Simulation summary

(110) face of germanium capped with hydrogen atoms, reaction GeH2(g) + H* → GeH3* (insertion in a surface bond) at a surface Ge atom, 1.36 nm² surface cell | RPBE//r2SCAN+rVV10 (remark: not checked against measurements) | energy barrier measured from the adsorbed state: 0.13 eV | energy of the transition state above the separated reactants: -0.35 eV | reverse activation barrier E$_{a}$(rev): 1.29 eV
gas-phase dissociative ionization e⁻ + Ga(vinyl)3 → Ga(vinyl)2⁺ + C2H3 + 2 e⁻ | r2SCAN-D4//ωB97X-D3(BJ) (remark: not checked against measurements) | thermodynamic threshold (T = 0 K): 9.48 eV
solid Sn(tBu)2(S2CNMe2)Cl, crystalline molecular solid, P21/c, 4 formula units per primitive unit cell, crystallographic disorder removed in the model | PBE0-D4//rev-vdW-DF2 (remark: the same calculation in rev-vdW-DF2 missed its lab check on differences between like compounds) | sublimation energy at 0 K without ZPE: 118.6 kJ/mol | ΔH$_{sub}$(298 K) estimated as ΔE$_{static}$ − 2RT: 113.6 kJ/mol | van der Waals (D4) contribution to the static-lattice sublimation energy: 118.5 kJ/mol
wurtzite GaN (space group P63mc), interstitial H, in its lowest form at each charge | DD-r2SCAN (remark: not checked against measurements) | (1-/1+) charge transition level above the VBM: 3.03 eV | pressure coefficient of the (+1/-1) transition level relative to the valence band maximum: -9 meV/GPa | pressure derivative of the (+1/-1) level depth below the conduction-band minimum: 47 meV/GPa
hydrogenated amorphous silicon carbon nitride (SiCN:H) with 39 at.% H (model composition Si$_{36}$N$_{22}$C$_{28}$H$_{54}$), reaction Si-H + H2 → Si-H + H2 of one molecule with one Si-H bond, at one 1.46 Å bond picked for a low product, with the attacked Si bonded to 1 H and 3 N, and the leaving H to 1 Si, in the product | r2SCAN+rVV10 (remark: the glass is a bond-switching model) | Bader effective charge of the Si being attacked: 3.00 e | Bader charge of the molecule-derived attacking H: -0.70 e
hydroxylated (111) surface of bixbyite In$_{2}$O$_{3}$ with a bridging OH density of 3.4 nm⁻², band of the antisymmetric C-H stretch of CH3 bonded to Si (6 modes per cell) at the reacting site after the step O-H* + SiMe3(NMe2) → O-SiMe3* + HNMe2, cell area 1.8 nm² | r2SCAN+rVV10 (remark: noisy force constants; the product may have lower forms) | bond-projected interatomic force constant in Cartesian coordinates: 29.7 eV/Å²
baddeleyite-type hafnium(IV) oxide, F–H defect pair (F$_{i}$–H$_{i}$), M$_{tot}$ = 1 μ_B at q = -1, M$_{tot}$ = 0 μ_B at q = -2, metastable state at q = -2 | DD-r2SCAN (remark: one charge is never the lowest (negative U); the pair isn't bound at some charges; such values missed their lab check) | structural relaxation energy of the q = -1 state from the atomic positions of the q = -2 state: 0.81 eV | S$_{HR}$ in charge state -1, from the geometry of charge state -2: 22 | effective harmonic phonon energy of the q = -1 potential energy curve in the -1/-2 configuration coordinate diagram: 28 meV | structural relaxation energy of the q = -2 state from the atomic positions of the q = -1 state: 0.61 eV | S$_{HR}$ in charge state -2, from the geometry of charge state -1: 15 | effective harmonic phonon energy of the q = -2 potential energy curve in the -1/-2 configuration coordinate diagram: 27 meV
adsorbate-free CoSi$_{2}$(111) cut to expose an intact Si-Co-Si sandwich layer, N atom (bonded to 2 C and Zr) of intact adsorbed Zr(NMe2)4, adsorption density 0.91 nm⁻² | RPBE ΔSCF on r2SCAN+rVV10 geometries (remark: not checked against measurements; the hole is probably overscreened in this small cell) | N 1s core-level shift (CLS) referenced to N bonded to 2 C and Zr in a free Zr(NMe2)4 molecule, with the adsorbate-free substrate's work function added: 0.34 eV
amorphous oxide of In and Zn in the atomic ratio 1:1, Zn atom (bonded to 4 O; 2.61 Å from the defect) at an O vacancy holding two H (charge +2; as one H on metal and a hydroxyl; the missing O was bonded to 4 In; nearest metals In at 1.9 Å, In at 2.2 Å, In at 2.3 Å, In at 2.3 Å and Zn at 3.5 Å) | r2SCAN meta-GGA (remark: not checked against measurements; a learned potential made the glass; without the cell's charged background, about 0.2 eV higher per unit of positive charge; with the core hole its sign may differ) | ΔE$_{B}$(Zn 1s, initial state) with respect to the pristine-film Zn average: 0.19 eV | initial-state zinc 1s core-electron binding energy minus that of the same atom without the defect: 0.23 eV
breaking of the In-O bond in [In(OH)$_{3}$-OSi(OH)$_{3}$]⁻ (a model cluster for indium silicate) by HCl in aqueous solution, 1 M pre-complexed etchant, +3 explicit H2O, new metal-ligand bond forms first | ωB97M-V/C-PCM//B3LYP-D4 (remark: this method missed its lab check; includes the metal's uptake of water; the metal may hold too few waters; forms with a further bridge, which can be much lower, were left out) | relative free energy of the product complex (PC) at 25 °C, with the sum of the isolated reactants set to zero: -78.2 kJ/mol
orthorhombic titanium disilicide (space group Fddd, No. 70), free-standing (001) slab, 1.07 nm thick,, thickness of 5 atomic layers, top surface covered by an ordered layer of adsorbed fluorine at 5.1 atoms nm⁻², lattice parameters ordered a < b < c | RPBE on rescaled r2SCAN geometries | DOS at E$_{F}$ per conductor atom: 0.343 states/(eV atom)
gaseous SeHMe, name: hydrido(methyl)selenium | PBE0-D3(BJ)//ωB97X-D3(BJ) (remark: not checked against measurements) | adiabatic ionization energy: 8.85 eV
gas-phase reaction RuBr3 + SiH4 → RuHBr2 + SiH3Br | transition-state theory on ωB97M-V//PBE0-D3(BJ) (remark: not checked against measurements; oxidative addition wasn't searched) | common logarithm of the pseudo-unimolecular rate constant in s⁻¹ at 200 °C with the co-reactant at 100 Pa: 1.9 | common logarithm of the pseudo-unimolecular rate constant in s⁻¹ at 300 °C with the co-reactant at 100 Pa: 2.1 | common logarithm of the pseudo-unimolecular rate constant in s⁻¹ at 400 °C with the co-reactant at 100 Pa: 2.2
P42/mnm SnO$_{2}$ containing 8.6×10²⁰ Sb atoms/cm³ in place of 3.12% of the Sn atoms, periodic dopants in the neutral charge state, lattice vectors of the r2SCAN-relaxed undoped host, spin-orbit effects omitted | TASK on r2SCAN geometries (remark: the same calculation in HSE06 missed its lab check) | optical effective mass along the c axis (undoped host, rigid bands, same electron concentration): 0.343 m0 | optical effective mass perpendicular to the c axis (undoped host, rigid bands, same electron concentration): 0.415 m0
Sn-doped puckered GeS monolayer, Sn on the Ge sublattice, free-standing | rev-vdW-DF2 (remark: not checked against measurements) | formation energy when neutral (from α-Sn and diamond-structure Ge): -0.33 eV
third transition state in the aqueous cleavage of the Ge-Sn bond of GeF3-SnH3 (a cluster model of GeSn) by water, 3 further explicit waters, in pure water, associative path; at this point: H transfer | ωB97M-V/SMD//B3LYP-D4 | q$_{IAO}$(central Ge): 1.89 e | IAO charge q(Sn) of the leaving atom: -0.01 e
an antiparallel bilayer of ZrSe2 in AbC AcB stacking, sites lettered from the bottom, anions in capitals | r2SCAN+rVV10 (remark: not checked against measurements) | E$_{v}$(Γ) vs. top-surface vacuum level: -5.927 eV | layer-resolved VBM weight (layer 1, numbered bottom to top): 78 % | layer-resolved VBM weight (layer 2, numbered bottom to top): 22 % | energy of the conduction band bottom at M with the top-side vacuum level set to zero: -5.164 eV | projected weight of the lowest-energy conduction band state on layer 1 from the bottom: 1 % | projected weight of the lowest-energy conduction band state on layer 2 from the bottom: 99 %
ZnEt2 adsorbed on bare amorphous InGaZnO4, coverage 0.86 per nm², reacted: split into ZnC2H5 (on O) and C2H5 (on In), 1 Zn-C bond opened | HSE06-D3//r2SCAN+rVV10 (remark: not checked against measurements; one small patch, and a learned potential made the glass; other products may be lower) | ΔE$_{ads}$, reactive, from the gas phase (exothermic < 0): -2.79 eV
Au2ScAl (space group Fm-3m), (001) top surface, current in that plane and perpendicular to [110], single crystal with fully diffuse surfaces | r2SCAN + a Boltzmann size-effect model (remark: not checked against measurements; its bulk resistivity comes from a calculation that missed its lab check; the phonons aren't converged; the lattice has imaginary phonons at 295 K in one or more functionals) | thin-film resistivity at 295 K and 5 nm thickness: 50.0 micro-ohm cm | thin-film resistivity at 295 K and 10 nm thickness: 46.0 micro-ohm cm | thin-film resistivity at 295 K and 20 nm thickness: 44.2 micro-ohm cm
porous organosilicate glass (SiCOH) with two methyl groups to three Si (modelled as Si27C18O45H54), one HF molecule, at one cell's bottleneck, centred 2.25 Å from the nearest atom of the undisturbed glass, closest contact F to H 2.40 Å | PBE0-D3(BJ) on r2SCAN+rVV10 geometries (remark: not checked against measurements; the glass is a bond-switching model; the top is approximate, as no saddle converged) | E$_{a}$ for permeation (highest transition state on the easiest route through the glass vs. the free gas): -0.24 eV | activation energy for diffusion, from the most stable site to the top of the easiest path through the glass: 0.21 eV
gas-phase dissociative ionization e⁻ + WF5(OEt) → WF5 + OEt⁺ (rearranged) + 2 e⁻ | ωB97M-V//ωB97X-D3(BJ) (remark: not checked against measurements) | thermodynamic threshold (T = 0 K): 10.00 eV
free-standing graphene sheet with one Cl atom on it and a V$_{6}$ pore (one missing hexagon) whose 6 edge atoms are replaced by N, where the atom lands | RPBE-D3(0) on r2SCAN+rVV10 geometries | net magnetic moment: 1 μ_B
t-phase ZrO$_{2}$ (P42/nmc) with 6.25% Gd (cation-site basis) and 1.56% compensating O vacancies (O-site basis), Zr$_{30}$Gd$_{2}$O$_{63}$ SQS supercell, one configuration, matched to the polar phase's (111) plane at +3% biaxial strain, own lowest-energy orientation | r2SCAN meta-GGA (remark: not checked against measurements; the tetragonal cell is distorted, and is tetragonal only on average) | smallest of the three pseudocubic lattice parameters: 5.171 angstrom | intermediate pseudo-cubic cell parameter: 5.173 angstrom | longest pseudocubic lattice constant: 5.294 angstrom
adsorbed SiCl$_{2}$I$_{2}$ on Si-terminated tetragonal WSi$_{2}$(112) | rev-vdW-DF2 (remark: an adsorbate has partly split) | ΔZPE_ads: -0.03 eV | q$_{Bader}$(ads): -0.93 e | Δφ on adsorption at 1.24 nm² per adsorbate: 0.25 eV | highest unscaled harmonic adsorbate frequency ω$_{max}$: 448 1/cm
amorphous In-Ga-Zn oxide (In:Ga:Zn = 2:1:1), O atom (neighbours Ga at 1.80 Å (which has 4 O), Ga at 1.81 Å (4 O), In at 2.60 Å (6 O)), defect-free, quenched sample 2 | HSE06 ΔSCF on r2SCAN geometries (remark: not checked against measurements; a learned potential made the glass) | O 1s core-level shift (CLS) from the mean O binding energy in the pristine film: 0.07 eV
gaseous TiF4, name: titanium tetrafluoride | ωB97M-V without VV10//ωB97X-D3(BJ) (remark: not checked against measurements) | α$_{iso}$ (static, electronic): 4.89 Å^3
HfZrO4 (space group Pc), La on Zr's site, polar orthorhombic phase, Hf and Zr in alternate (001) planes, charge +1, spin 1, about C1 symmetry, nucleus: O with 1 O at 2.08 Å, 1 Hf at 2.09 Å, 1 Zr at 2.13 Å and 1 La at 2.31 Å, 5.24 Å from the atom with the most spin | r2SCAN on HSE06 geometries (remark: a lower, rearranged state exists; the defect's images may have set the spin's place) | eQV_zz/h at the ¹⁷O nucleus: -8.10 MHz | Voronoi atomic spin population ρ: 0.497 electrons
amorphous In-Ga-Zn oxide (In:Ga:Zn = 3:1:2), O atom (neighbours Ga at 1.85 Å (which has 4 O), In at 2.19 Å (6 O), In at 2.28 Å (6 O), In at 2.36 Å (6 O)), defect-free, quenched sample 3, 1 eV broadening, energy scale calibrated to ZnO's measured peak | LAK with a full core hole on r2SCAN geometries (remark: not checked against measurements; a learned potential made the glass) | maximum cross-section σ$_{max}$ of the 1st of 3 O K-edge absorption peaks: 1.19 Mb | X-ray absorption cross-section σ at the 2nd of 3 O K-edge peaks: 0.66 Mb | O K-edge absorption cross section at the 3rd of 3 peaks: 0.74 Mb
gas-phase dissociative ionization e⁻ + SiH(NMe2) → Si(NMe2)⁺ + H + 2 e⁻ | B2GP-PLYP-D3(BJ)//ωB97X-D3(BJ) (remark: not checked against measurements) | thermodynamic threshold (T = 0 K): 9.47 eV
splitting of CH$_{3}$C(CH$_{2}$)N* into CH$_{3}$CN* + CH$_{2}$* on the mixed nickel/silicon-terminated NiSi(111) surface | rev-vdW-DF2 (remark: the surface itself rearranges) | TS bond distance of the cleaving C–C bond: 2.18 angstrom | absolute value of the transition-state imaginary frequency, frozen slab: 264 1/cm | Bader charge on the adsorbate in the transition state (net): -2.70 e | zero-point vibrational energy correction to the forward reaction barrier: -0.11 eV
β-Si$_{3}$N$_{4}$(0001) surface with 6.0 NH$_{2}$ and 6.0 NH groups per nm², I atom (bonded to Si; accepting an H bond from N) of intact adsorbed SiH2I2, adsorption density 0.67 nm⁻² | HSE06 ΔSCF on r2SCAN+rVV10 geometries (remark: its lab check passed, but had no case like this) | I 3d5/2 XPS binding energy referred to the vacuum level of the surface before adsorption and calibrated to a single measured peak: 622.56 eV
Cl atom loss from gaseous MnCl(CO)4 to form Mn(CO)4 | PBE0-D3(BJ)//ωB97X-D3(BJ) (remark: not checked against measurements; a ground state's spin is unsure) | BDE(0 K): 3.70 eV